Simulation summary

r2SCAN with HSE06 band edges predicts that interstitial hydrogen (Hᵢ) in C4A3 (space group No. 217) has a zero-phonon line (ZPL) for hole capture at q = 0 of 3.76 eV, a Franck–Condon relaxation energy on hole trapping by the 0 charge state of 2.92 eV, a mean phonon energy of the q → q + 1 hole-capture transition with q = 0 of 137 meV and a classical energy barrier for hole capture by multiphonon emission at charge 0 of 0.06 eV.
RPA+ on r2SCAN's orbitals gives C migration by the interstitial mechanism in BAs (zinc-blende, charge 0, unpaired electrons: 2) (remark: If the spin changes on the way, to 0 unpaired electrons, the barrier in r2SCAN could be as low as 0.84 eV; If the spin changes on the way, to 0 unpaired electrons, the barrier in HSE06 could be as low as 0.78 eV; this method missed its lab check) a migration energy for three-dimensional diffusion of 0.99 eV.